Calculated properties

When CaLa3O4Se3 [Amm2] is calculated with DFT (r2SCAN), the lanthanum 5d occupation number per atom is 1.3, the band center ε_5d − EF of occupied La states is -2.79 eV, the lanthanum 4f occupation number per atom is 0.2, the band center ε_4f − EF of occupied La states is -2.00 eV, the oxygen 2p occupation number per atom is 4.8 and the band center ε_2p − EF of occupied O states is -2.36 eV.
When Y3Mg2Pd3In [Amm2] is calculated with DFT (r2SCAN), the yttrium 4d occupation number per atom is 2.1, the band center ε_4d − EF of occupied Y states is -2.08 eV, the palladium 4d occupation number per atom is 9.4, the band center ε_4d − EF of occupied Pd states is -3.40 eV, the indium 5s occupation number per atom is 1.2 and the band center ε_5s − EF of occupied In states is -5.90 eV.
We ran DFT (r2SCAN) on Zr2CoRu5B2 [P4/mbm] and found that its boron 2p occupation number per atom is 2.5 and its band center ε_2p − EF of occupied B states is -4.12 eV.
When Hg2RhF8 [P-1] is calculated with DFT (r2SCAN), the mercury 5d occupation number per atom is 9.9, the mercury 5d band centre (filled states only, valence band top at zero) is -4.34 eV, the rhodium 4d occupation number per atom is 6.6, the rhodium 4d band centre (filled states only, valence band top at zero) is -3.21 eV, the fluorine 2p occupation number per atom is 5.6 and the fluorine 2p band centre (filled states only, valence band top at zero) is -3.53 eV.